amorphous 2:1:1 indium-gallium-zinc oxide, metal with a share of the trapped electrons at an O vacancy holding one H (charge -1; with two electrons trapped on metals) / HSE06 ΔSCF on r2SCAN geometries (remark: not checked against measurements; a learned potential made the glass; without the cell's charged background, about 0.2 eV higher per unit of positive charge; most sites may ionize in a larger cell; some sites aren't minima in HSE06; some sites include a lasting rearrangement of the glass; most sites are probably less stable than at charge +1) / core-level Ga 2p binding-energy shift (relative to its element's mean in the defect-free film, mean over 21 sites where that is Ga) -0.48 eV / core-level Ga 2p binding-energy shift (relative to its element's mean in the defect-free film, lowest of 21 sites where that is Ga) -1.17 eV / core-level Ga 2p binding-energy shift (relative to its element's mean in the defect-free film, highest of 21 sites where that is Ga) 0.03 eV / core-level Ga 2p binding-energy shift (relative to its element's mean in the defect-free film, mean over the 16 sites where it's bonded to 3 O) -0.56 eV / core-level Ga 2p binding-energy shift (relative to its element's mean in the defect-free film, mean over the 3 sites where it's bonded to 4 O) -0.25 eV / core-level In 3d binding-energy shift (relative to its element's mean in the defect-free film, mean over 33 sites where that is In) -0.55 eV